Relaxed structures from a DFT study of interstitial O near the interface of amorphous Al2O3 on amorphous InGaZn4O7

They can include metastable forms and reference structures, such as a clean host or a free molecule. Learned potentials proposed many of the starting structures, and made any amorphous part.

A periodic cell (Al52Ga11In11O156Zn44, charge -2), relaxed in r2SCAN:
274
Lattice="11 0 0 0 11 0 0 0 25.5228" pbc="T T T"
Al 3.607 1.357 0.026
Zn 3.531 4.396 0.052
Zn 0.538 1.333 0.198
O 5.486 3.885 0.188
O 8.547 7.75 0.176
Al 10.657 4.577 0.352
Zn 2.216 6.977 0.402
Zn 5.066 8.632 0.375
Ga 6.633 0.496 0.513
Zn 10.495 7.903 0.485
O 6.996 9.728 0.569
In 7.54 5.81 0.689
O 3.19 8.849 0.796
Zn 8.603 2.292 1.443
O 2.963 5.598 1.447
O 5.976 7.199 1.427
O 3.93 1.867 1.688
O 10.411 1.547 1.826
O 6.854 1.355 2.121
O 7.741 3.962 2.078
O 10.829 4.459 2.141
O 0.852 7.592 2.112
In 7.729 8.443 2.113
In 5.675 3.184 2.285
Zn 4.439 6.507 2.393
Zn 1.326 5.688 2.598
O 8.63 6.572 2.554
Zn 2.35 8.896 2.646
Zn 10.732 10.874 2.784
O 9.532 9.354 2.909
Ga 3.031 0.944 3.041
O 1.665 10.68 2.954
Zn 0.318 2.758 3.166
O 4.844 4.867 3.328
In 8.93 4.802 3.649
Zn 10.467 7.694 3.576
O 3.776 7.9 3.62
O 6.932 9.592 3.62
O 2.149 2.429 3.783
O 4.383 10.974 3.8
Zn 6.281 0.619 3.855
O 5.48 2.507 4.374
O 1.94 5.447 4.447
Zn 5.27 8.919 4.437
Ga 8.625 10.024 4.562
O 10.19 3.335 4.705
In 3.405 3.82 4.701
O 10.264 0.156 4.761
Zn 5.726 5.733 4.838
O 0.896 8.348 4.87
O 9.954 6.253 5.005
Zn 2.582 7.288 5.077
O 7.661 0.441 5.333
O 7.553 5.003 5.283
Zn 0.93 10.277 5.319
O 6.344 7.378 5.536
Zn 4.282 0.493 5.691
O 8.937 8.598 5.67
In 0.374 4.791 5.757
Zn 9.442 1.57 5.905
Ga 8.111 6.856 5.898
O 2.432 0.204 6.131
O 4.654 4.644 6.097
In 6.443 3.215 6.19
O 5.101 9.759 6.168
O 1.875 3.548 6.609
In 10.699 7.911 6.648
O 3.274 7.72 6.809
Zn 6.648 10.83 6.916
O 5.368 1.454 7.008
Zn 1.566 1.617 7.016
O 8.208 2.449 7.129
Zn 5.383 8.203 7.272
O 0.581 6.136 7.407
O 0.742 9.524 7.385
Zn 2.806 9.57 7.396
O 10.735 1.479 7.551
O 8.815 6.962 7.688
Zn 4.723 5.129 7.978
O 6.274 4.032 8.206
Zn 2.36 6.743 8.173
O 6.761 9.614 8.4
Zn 9.762 2.875 8.527
Ga 2.032 3.763 8.497
O 5.654 6.761 8.49
Zn 4.268 1.129 8.602
Zn 0.131 10.866 8.647
O 2.562 2.035 8.845
Zn 7.058 2.367 8.801
Zn 7.323 5.61 8.893
O 3.876 10.229 8.86
O 3.125 5.102 9.049
Zn 10.272 5.71 8.97
In 8.347 8.54 9.185
O 0.434 3.989 9.344
O 8.819 4.462 9.305
O 9.579 10.148 9.604
O 2.32 7.708 9.774
O 5.771 1.363 9.883
O 8.64 2.046 10.05
Zn 5.719 10.212 10.137
O 10.454 7.134 10.258
O 1.22 10.924 10.265
O 7.577 7.055 10.384
Zn 5.548 7.256 10.375
In 2.919 9.51 10.666
Ga 8.652 0.361 10.751
In 2.207 1.64 11.057
Ga 8.48 3.639 11.142
Zn 3.472 5.073 11.147
Ga 1.107 7.241 11.053
Ga 5.446 2.447 11.346
O 3.743 3.156 11.277
O 6.659 3.868 11.327
Zn 0.485 4.371 11.318
O 4.839 8.79 11.264
O 7.307 10.294 11.258
Zn 10.853 9.935 11.415
O 3.67 0.237 11.592
Zn 9.007 6.975 11.741
O 9.695 4.857 11.793
O 4.943 6.059 11.766
O 1.743 5.752 12.021
O 1.293 8.77 12.049
O 9.832 0.406 12.14
O 0.705 2.639 12.094
O 9.528 8.747 12.55
Zn 6.444 5.176 12.804
O 8.473 2.577 12.915
O 5.664 1.501 12.998
Zn 7.883 9.706 13.022
Ga 10.206 1.952 13.087
Zn 4.961 7.588 13.127
Al 4.146 0.503 13.242
O 8.308 6.35 13.493
O 3.038 1.712 13.721
Zn 9.822 5.312 13.747
Zn 0.027 8.565 13.725
O 3.124 7.556 13.896
Al 2.13 6.104 14.037
O 6.548 8.66 14.032
Zn 4.307 3.178 14.078
Ga 7.136 2.138 14.152
Zn 1.522 2.798 14.167
O 2.766 4.462 14.25
O 5.994 6.271 14.304
O 0.388 6.693 14.291
O 4.251 10.094 14.325
O 0.194 1.291 14.424
O 6.181 3.747 14.385
O 10.625 3.792 14.418
O 7.261 10.953 14.601
Al 7.517 7.317 14.812
O 1.271 9.664 14.784
Al 2.916 8.985 14.904
Al 5.843 9.914 15.213
Al 0.427 0.035 15.54
Al 6.102 5.121 15.722
O 9.033 8.014 15.675
O 7.932 1.956 15.873
O 4.139 2.925 16.022
O 9.785 10.518 16.038
Al 8.209 0.263 16.068
Al 10.745 3.864 16.148
O 1.983 6.037 16.102
Al 0.341 6.711 16.108
Al 3.021 4.343 16.194
O 4.455 5.513 16.218
O 1.452 3.311 16.311
O 7.131 6.552 16.422
O 5.338 0.246 16.553
O 10.129 5.531 16.631
O 3.2 8.548 16.565
O 6.204 8.946 16.684
O 7.418 4.275 16.85
Al 9.75 8.98 16.916
O 1.045 0.552 17.02
Al 4.775 1.81 17.143
O 0.363 8.223 17.06
O 9.89 2.933 17.283
Al 7.975 2.716 17.509
Al 8.444 5.569 17.481
Al 3.505 6.378 17.483
Al 1.627 2.045 17.565
Al 1.972 8.694 17.796
O 7.718 10.926 17.753
Al 6.421 7.551 17.852
Al 6.03 10.271 17.946
O 3.067 4.653 18.032
O 3.268 1.572 18.077
O 6.132 2.454 18.165
O 5.002 6.652 18.506
O 2.415 7.222 18.624
O 7.741 6.685 18.736
O 9.51 9.405 18.663
O 2.198 10.033 18.889
O 1.065 2.921 19.003
O 8.764 1.894 19.054
Al 10.16 3.105 19.102
O 9.071 4.575 19.051
O 6.007 8.891 19.12
Al 8.914 0.125 19.21
O 5.074 0.17 19.318
Al 3.302 0.339 19.303
Al 2.478 4.147 19.579
Al 5.711 3.115 19.721
O 6.418 4.693 20.099
O 1.105 5.323 20.075
Al 5.179 5.946 20.103
Al 10.001 8.454 20.053
O 3.933 3.092 20.198
Al 8.172 5.621 20.171
O 0.724 8.41 20.211
O 10.667 0.267 20.291
Al 2.003 6.98 20.334
O 9.456 6.903 20.521
Al 1.155 10.144 20.454
Al 5.035 8.645 20.577
O 7.765 10.82 20.569
O 3.556 5.581 20.67
Al 6.107 0.332 20.815
O 2.438 0.397 20.849
O 10.447 3.082 20.966
O 3.311 8.334 21.001
O 5.94 2.054 21.146
O 5.838 7.171 21.225
Al 0.489 4.426 21.429
O 9.477 9.154 21.628
Al 10.717 1.469 21.662
O 5.293 10.004 21.658
Al 4.332 2.594 21.884
O 2.095 3.817 22.043
O 8.303 5.563 22.051
O 1.811 6.654 22.16
Al 9.029 7.303 22.202
Al 8.411 10.487 22.226
O 0.926 10.069 22.419
O 9.225 1.137 22.542
Al 3.247 5.332 22.515
Al 2.328 0.319 22.627
O 3.961 1.14 22.814
Al 2.964 8.061 22.766
O 1.046 1.634 22.931
O 4.686 4.064 22.851
O 6.841 0.303 23.04
O 10.727 4.856 22.986
O 7.624 7.926 23.03
Al 5.96 7.211 23.098
O 4.192 6.811 23.192
O 10.417 7.507 23.318
O 7.52 3.373 23.421
Al 8.905 4.599 23.359
Al 10.611 9.308 23.422
Al 5.069 10.561 23.389
O 3.254 9.832 23.5
Al 7.889 1.655 23.568
Al 0.797 6.367 23.681
Al 1.614 3.274 23.763
O 8.966 9.946 23.9
Al 6.013 4.216 24.028
O 2.246 5.094 24.106
O 5.737 8.861 24.096
O 6.516 5.874 24.236
O 1.923 7.865 24.251
Al 7.694 8.889 24.557
O 2.993 2.747 24.754
Al 2.109 9.566 25.022
O 5.035 0.407 25.097
O 0.367 3.162 25.102
O 9.043 4.729 25.144
O 0.284 9.534 25.139
O 8.014 1.474 25.294
O 2.159 0.333 25.446
O 0.317 6.147 25.452

A periodic cell (Al52Ga11In11O156Zn44), relaxed in r2SCAN:
274
Lattice="11 0 0 0 11 0 0 0 25.5228" pbc="T T T"
Al 3.623 1.352 0.059
Zn 3.566 4.391 0.054
Zn 0.555 1.324 0.221
O 5.515 3.877 0.173
O 8.57 7.756 0.175
Al 10.689 4.572 0.355
Zn 2.245 6.982 0.399
Zn 5.092 8.637 0.39
Ga 6.646 0.5 0.522
Zn 10.521 7.902 0.452
O 7.009 9.731 0.582
In 7.572 5.814 0.674
O 3.212 8.849 0.797
Zn 8.619 2.297 1.437
O 2.991 5.6 1.441
O 6.012 7.198 1.431
O 3.953 1.868 1.716
O 10.422 1.55 1.84
O 6.873 1.362 2.129
O 7.76 3.977 2.064
O 10.855 4.466 2.144
O 0.878 7.603 2.087
In 7.75 8.451 2.124
In 5.7 3.192 2.281
Zn 4.462 6.519 2.385
Zn 1.353 5.696 2.584
O 8.685 6.589 2.552
Zn 2.367 8.906 2.643
Zn 10.736 10.887 2.809
O 9.546 9.359 2.948
O 1.679 10.683 3.03
Ga 3.052 0.951 3.071
Zn 0.331 2.768 3.171
O 4.86 4.873 3.32
Zn 10.489 7.684 3.529
In 8.94 4.815 3.639
O 3.802 7.912 3.618
O 6.956 9.592 3.646
O 2.156 2.432 3.81
O 4.404 10.983 3.84
Zn 6.307 0.627 3.867
O 5.492 2.516 4.384
O 1.952 5.471 4.442
Zn 5.276 8.95 4.446
Ga 8.648 10.022 4.595
O 10.194 3.361 4.704
In 3.418 3.843 4.674
O 10.282 0.17 4.786
Zn 5.729 5.749 4.825
O 0.921 8.377 4.84
O 9.953 6.3 5.018
Zn 2.604 7.312 5.068
O 7.557 5.017 5.267
Zn 0.996 10.32 5.273
O 7.679 0.446 5.356
O 6.339 7.382 5.554
Zn 4.311 0.503 5.728
In 0.375 4.826 5.736
O 8.913 8.632 5.777
Zn 9.434 1.594 5.899
Ga 8.112 6.861 5.902
O 4.643 4.666 6.093
O 2.456 0.244 6.196
In 6.453 3.244 6.175
O 5.122 9.767 6.205
O 1.85 3.596 6.631
In 10.738 7.943 6.588
O 3.266 7.771 6.812
Zn 6.687 10.795 6.928
O 5.425 1.461 7.048
Zn 1.541 1.667 7.014
O 8.205 2.486 7.133
Zn 5.362 8.165 7.246
O 0.578 6.172 7.404
O 0.721 9.56 7.386
Zn 2.781 9.605 7.455
O 10.718 1.521 7.564
O 8.724 6.873 7.712
Zn 4.676 5.119 7.974
O 6.24 4.043 8.206
Zn 2.368 6.79 8.177
O 6.804 9.593 8.438
Zn 9.703 2.884 8.531
Ga 1.969 3.866 8.493
O 5.565 6.768 8.534
Zn 4.244 1.216 8.57
Zn 0.011 10.876 8.606
Zn 6.984 2.345 8.771
Zn 7.278 5.637 8.844
O 2.568 2.152 8.859
Zn 10.214 5.726 8.899
O 3.865 10.328 8.922
O 3.101 5.163 9.109
In 8.408 8.48 9.19
O 8.768 4.479 9.333
O 0.381 4.051 9.362
O 2.205 7.907 9.678
O 9.504 10.186 9.692
O 5.68 1.406 9.939
O 8.547 2.047 10.049
Zn 5.687 10.202 10.033
O 10.3 7.229 10.141
O 1.161 0.013 10.205
O 7.49 7.066 10.423
Zn 5.508 7.282 10.398
In 2.83 9.65 10.682
Ga 8.496 0.384 10.809
In 2.113 1.743 10.946
Ga 0.967 7.376 10.896
Ga 8.401 3.694 11.077
Zn 3.423 5.13 11.202
O 4.713 8.834 11.245
O 6.574 3.927 11.336
O 7.118 10.361 11.346
Ga 5.379 2.503 11.373
Zn 0.412 4.424 11.354
Zn 10.795 10.115 11.39
O 3.667 3.2 11.461
O 9.591 4.958 11.819
O 1.644 5.911 11.848
Zn 8.919 6.923 11.754
O 3.409 0.34 11.856
O 4.908 6.138 11.935
O 0.538 2.609 11.98
O 1.129 8.859 11.983
O 9.648 0.376 12.238
O 9.332 8.606 12.655
O 8.399 2.621 12.803
Zn 6.42 5.292 12.78
Zn 4.707 7.828 12.981
Zn 7.742 9.614 13.011
O 5.619 1.639 13.131
Ga 10.135 1.988 13.096
Al 4.131 0.49 13.419
O 7.966 6.198 13.612
Zn 10.973 8.595 13.626
O 1.856 4.231 13.658
Zn 9.618 5.207 13.778
O 2.942 7.523 13.823
Al 1.876 6.09 13.901
Ga 7.158 2.425 14.113
O 0.122 6.676 14.149
O 6.309 8.284 14.136
Zn 1.57 2.4 14.241
Zn 4.448 3.111 14.184
O 3.189 4.628 14.219
O 0.191 1.104 14.295
O 4.217 9.943 14.34
O 3.264 1.598 14.402
O 10.311 3.582 14.419
O 6.243 4.066 14.381
O 7.191 10.614 14.615
O 1.213 9.558 14.838
Al 2.84 8.869 14.932
Al 7.581 7.293 14.964
Al 5.779 9.719 15.266
Al 0.349 10.941 15.533
O 7.817 1.869 15.766
O 1.745 5.93 15.834
O 9.071 7.798 15.835
Al 8.116 0.156 15.984
Al 0.133 6.708 15.98
O 9.705 10.397 15.978
Al 10.757 3.765 16.083
Al 5.933 4.774 16.095
O 4.394 5.734 16.072
O 1.537 3.265 16.196
O 4.618 3.27 16.22
Al 2.976 4.514 16.175
O 6.891 6.356 16.278
O 5.329 0.145 16.567
O 10.09 5.398 16.553
O 3.184 8.367 16.586
O 6.378 8.887 16.726
O 0.942 0.563 16.979
O 7.41 4.13 17.017
Al 9.736 8.933 16.983
Al 4.856 1.772 17.131
O 0.336 8.149 17.067
O 9.899 2.84 17.249
Al 1.641 2.013 17.501
Al 7.99 2.51 17.533
Al 8.544 5.38 17.526
Al 3.601 6.538 17.48
O 7.742 0.011 17.737
Al 6.473 7.466 17.84
Al 1.916 8.635 17.828
O 3.294 1.535 17.944
O 3.046 4.788 17.939
Al 6.087 10.243 17.995
O 6.189 2.304 18.224
O 5.085 6.556 18.493
O 7.831 6.612 18.6
O 2.462 7.217 18.656
O 9.486 9.413 18.678
O 2.193 10.043 18.816
O 1.123 2.952 18.9
O 8.806 1.897 19.102
Al 10.224 3.072 19.092
O 9.202 4.574 19.08
O 6.014 8.824 19.109
Al 8.947 0.133 19.25
Al 3.321 0.332 19.246
O 5.08 0.12 19.334
Al 2.52 4.193 19.491
Al 5.767 3.09 19.727
O 3.962 3.121 20.093
O 6.489 4.679 20.071
O 1.153 5.298 20.083
Al 5.227 5.915 20.135
Al 10.013 8.486 20.075
Al 8.23 5.605 20.163
O 0.742 8.405 20.152
O 10.679 0.248 20.263
Al 2.04 6.965 20.357
Al 1.181 10.139 20.427
O 9.39 6.963 20.496
Al 5.057 8.637 20.593
O 7.757 10.807 20.563
O 3.589 5.583 20.656
O 2.451 0.409 20.79
Al 6.104 0.341 20.869
O 10.558 3.025 20.931
O 3.323 8.338 20.997
O 5.907 2.063 21.156
O 5.874 7.157 21.223
Al 0.583 4.361 21.433
O 9.518 9.179 21.647
Al 10.749 1.428 21.672
O 5.307 9.983 21.677
Al 4.254 2.636 21.846
O 2.205 3.752 22.047
O 8.377 5.537 22.039
O 1.843 6.641 22.158
Al 9.039 7.287 22.21
Al 8.41 10.482 22.233
O 0.952 10.065 22.366
O 9.238 1.13 22.525
Al 3.295 5.333 22.527
Al 2.355 0.314 22.588
O 3.964 1.147 22.768
O 4.726 4.084 22.816
Al 2.985 8.069 22.773
O 1.072 1.613 22.935
O 6.845 0.318 23.011
O 10.796 4.801 22.973
O 7.645 7.93 23.027
Al 5.984 7.216 23.112
O 4.219 6.824 23.183
O 10.448 7.491 23.292
O 7.557 3.37 23.408
Al 8.961 4.57 23.355
Al 10.625 9.307 23.39
Al 5.076 10.567 23.401
O 3.261 9.847 23.501
Al 7.908 1.653 23.566
Al 0.83 6.352 23.678
Al 1.65 3.255 23.782
O 8.975 9.95 23.901
Al 6.044 4.208 24.012
O 2.28 5.082 24.096
O 5.758 8.866 24.105
O 6.544 5.87 24.225
O 1.947 7.864 24.247
Al 7.711 8.893 24.566
O 3.033 2.735 24.76
Al 2.126 9.573 25.028
O 5.05 0.416 25.094
O 0.402 3.151 25.116
O 9.081 4.726 25.135
O 0.303 9.54 25.1
O 8.026 1.469 25.291
O 0.347 6.14 25.44
O 2.178 0.325 25.511

A periodic cell (Al52Ga11In11O156Zn44, charge +2), relaxed in r2SCAN:
274
Lattice="11 0 0 0 11 0 0 0 25.5228" pbc="T T T"
O 2.18 0.354 0.008
Al 3.623 1.385 0.063
Zn 3.578 4.423 0.058
Zn 0.554 1.358 0.214
O 5.535 3.932 0.177
O 8.56 7.771 0.177
Al 10.68 4.606 0.367
Zn 2.246 6.992 0.391
Zn 10.514 7.927 0.446
Zn 5.092 8.669 0.393
Ga 6.653 0.523 0.515
O 6.998 9.751 0.595
In 7.557 5.829 0.663
O 3.211 8.865 0.801
Zn 8.632 2.33 1.425
O 6.022 7.214 1.431
O 2.997 5.619 1.452
O 3.959 1.906 1.72
O 10.429 1.575 1.849
O 6.885 1.39 2.125
O 7.766 4.003 2.073
O 0.886 7.616 2.079
In 7.754 8.462 2.125
O 10.85 4.492 2.161
In 5.709 3.205 2.273
Zn 4.478 6.525 2.376
Zn 1.361 5.715 2.588
O 8.731 6.626 2.585
Zn 2.37 8.9 2.643
Zn 10.731 10.908 2.798
O 9.55 9.376 2.962
Ga 3.064 0.96 3.056
O 1.686 10.689 3.053
Zn 0.352 2.792 3.17
O 4.901 4.884 3.326
Zn 10.488 7.679 3.497
In 8.966 4.829 3.635
O 3.809 7.902 3.624
O 6.966 9.565 3.679
Zn 6.351 0.583 3.81
O 2.17 2.433 3.832
O 4.434 10.965 3.779
O 5.437 2.483 4.418
Zn 5.243 8.985 4.427
O 1.957 5.46 4.453
In 3.452 3.862 4.647
Ga 8.684 10.007 4.614
O 10.219 3.376 4.723
O 10.318 0.16 4.801
Zn 5.762 5.784 4.827
O 0.968 8.375 4.801
O 9.972 6.323 5.064
Zn 2.636 7.28 5.075
Zn 1.09 10.335 5.181
O 7.686 0.435 5.334
O 7.581 5.018 5.271
Zn 4.387 0.636 5.627
O 6.393 7.401 5.579
Zn 9.456 1.6 5.847
In 0.389 4.847 5.766
Ga 8.166 6.869 5.92
O 8.951 8.657 5.851
O 2.529 0.316 6.122
In 6.473 3.267 6.15
O 4.672 4.68 6.087
O 5.002 9.773 6.211
In 10.817 7.975 6.555
O 1.858 3.632 6.687
O 3.315 7.679 6.834
Zn 1.562 1.712 6.893
Zn 6.662 10.755 6.859
O 5.479 1.451 7.07
O 8.225 2.463 7.101
Zn 5.407 8.125 7.221
Zn 2.991 9.625 7.259
O 0.907 9.517 7.363
O 10.773 1.521 7.535
O 0.583 6.199 7.466
O 8.726 6.843 7.755
Zn 4.694 5.112 7.965
O 6.252 4 8.215
Zn 2.37 6.823 8.237
Zn 9.728 2.868 8.444
O 6.785 9.557 8.366
Zn 4.238 1.161 8.529
Ga 1.994 3.848 8.544
O 5.623 6.739 8.544
Zn 0.137 10.853 8.481
Zn 6.962 2.247 8.674
Zn 7.315 5.599 8.763
O 2.63 2.152 8.922
O 3.883 10.276 8.898
Zn 10.273 5.742 8.964
O 3.146 5.139 9.146
O 8.824 4.443 9.237
In 8.33 8.432 9.168
O 0.436 4.033 9.466
O 9.601 10.071 9.55
O 5.719 1.307 9.908
O 2.268 7.712 9.893
O 8.61 1.969 10.014
Zn 5.684 10.153 9.976
O 1.213 10.973 10.147
O 10.341 7.095 10.397
Zn 5.565 7.22 10.411
O 7.548 7.004 10.467
Ga 8.566 0.257 10.613
In 2.864 9.57 10.625
Ga 8.427 3.644 10.91
In 2.177 1.686 10.953
Ga 1.023 7.217 11.111
Zn 3.483 5.106 11.157
O 4.768 8.801 11.21
Zn 10.891 9.994 11.173
O 7.26 10.16 11.166
O 6.649 3.776 11.334
Ga 5.437 2.377 11.351
Zn 0.416 4.319 11.44
O 3.763 3.174 11.601
O 3.4 0.24 11.823
O 9.582 4.753 11.809
Zn 8.932 6.788 11.847
O 4.933 6.105 11.961
O 9.637 0.111 12.148
O 0.646 2.501 12.128
O 1.709 5.727 12.061
O 1.036 8.789 12.068
Zn 6.386 5.147 12.741
O 5.605 1.459 13.047
Ga 10.156 1.66 12.986
Zn 4.815 7.877 12.966
Zn 7.746 9.739 12.965
O 8.533 2.561 13.065
O 9.063 8.311 13.329
Al 4.039 0.51 13.412
O 7.962 5.969 13.541
Zn 9.219 4.537 13.734
Zn 10.961 8.583 13.731
Zn 4.234 3.274 13.832
Al 2.049 6.105 13.936
O 3.086 7.557 13.864
O 6.45 8.477 14.041
Ga 7.079 2.062 14.128
O 3.117 1.717 14.208
Zn 1.444 2.679 14.165
O 6.181 3.83 14.273
O 2.798 4.505 14.285
O 0.43 6.795 14.347
O 4.232 10.015 14.38
O 0.042 1.231 14.471
O 10.798 3.934 14.461
Al 7.9 7.447 14.581
O 7.212 10.867 14.591
O 1.261 9.679 14.808
Al 2.86 8.934 14.946
Al 5.823 9.831 15.246
O 5.222 6.716 15.25
Al 0.314 10.954 15.583
O 6.563 6.432 15.729
O 7.838 1.945 15.867
O 9.657 10.297 15.938
Al 6.035 4.514 15.957
Al 8.16 0.23 16.066
O 4.56 5.725 16.081
O 2.049 6.031 16.127
Al 0.416 6.722 16.11
O 8.873 7.606 16.086
O 4.59 3.303 16.165
Al 10.864 3.867 16.178
Al 2.946 4.364 16.156
O 1.55 3.217 16.291
O 5.368 0.267 16.555
O 3.155 8.428 16.611
O 6.311 8.974 16.731
O 7.585 4.368 16.84
O 10.358 5.488 16.763
Al 9.673 8.87 17.011
O 0.836 0.526 17.086
O 0.343 8.241 17.06
Al 4.854 1.854 17.156
O 9.908 2.959 17.266
Al 8.051 2.696 17.532
Al 3.412 6.559 17.455
Al 1.596 1.962 17.568
Al 8.751 5.533 17.564
O 7.743 0.029 17.779
O 3.283 1.56 17.936
O 3.198 4.758 17.922
Al 6.382 7.668 17.947
Al 1.904 8.737 17.869
Al 6.072 10.365 18.007
O 6.218 2.546 18.155
O 4.979 6.704 18.435
O 7.725 6.658 18.462
O 2.35 7.25 18.661
O 9.478 9.459 18.678
O 1.125 2.982 18.927
O 2.255 10.1 18.88
O 8.811 1.964 19.08
Al 10.23 3.135 19.135
O 9.159 4.641 19.11
O 5.97 8.963 19.15
Al 8.954 0.192 19.259
O 5.128 0.299 19.33
Al 3.352 0.425 19.307
Al 2.541 4.229 19.486
Al 5.754 3.166 19.737
O 6.439 4.781 20.039
O 3.952 3.133 20.096
O 1.136 5.316 20.071
Al 5.161 6.006 20.07
Al 9.987 8.569 20.092
Al 8.137 5.664 20.167
O 0.713 8.46 20.17
O 10.679 0.296 20.274
Al 1.989 7.004 20.37
O 9.227 7.084 20.434
Al 1.189 10.191 20.462
O 3.557 5.614 20.626
Al 5.01 8.707 20.626
O 7.773 10.865 20.58
O 2.444 0.487 20.826
Al 6.136 0.424 20.924
O 10.549 3.066 20.953
O 3.285 8.382 21.004
O 5.928 2.155 21.168
O 5.844 7.215 21.184
Al 0.597 4.388 21.446
Al 10.752 1.466 21.696
O 9.529 9.233 21.676
O 5.265 10.069 21.667
Al 4.245 2.685 21.863
O 8.396 5.576 22.023
O 2.216 3.786 22.058
O 1.825 6.663 22.159
Al 9.016 7.333 22.196
Al 8.415 10.529 22.252
O 0.95 10.116 22.382
O 9.243 1.17 22.547
Al 3.289 5.372 22.53
Al 2.352 0.368 22.621
O 3.969 1.196 22.789
O 4.72 4.137 22.817
Al 2.962 8.111 22.781
O 6.833 0.376 22.984
O 1.067 1.662 22.965
O 10.802 4.83 22.982
O 7.624 7.976 23.009
Al 5.969 7.258 23.1
O 4.207 6.87 23.162
O 10.433 7.518 23.275
O 7.557 3.42 23.401
Al 8.967 4.61 23.352
Al 10.613 9.342 23.397
Al 5.058 10.613 23.409
O 3.252 9.887 23.514
Al 7.902 1.705 23.564
Al 0.814 6.383 23.682
Al 1.65 3.302 23.803
O 8.956 9.983 23.92
Al 6.044 4.254 24.004
O 2.283 5.124 24.105
O 5.749 8.91 24.099
O 6.538 5.917 24.207
O 1.931 7.896 24.248
Al 7.698 8.914 24.57
O 3.037 2.773 24.771
Al 2.119 9.601 25.043
O 5.052 0.45 25.101
O 0.406 3.191 25.137
O 9.075 4.755 25.137
O 0.293 9.57 25.108
O 8.018 1.506 25.286
O 0.337 6.17 25.443
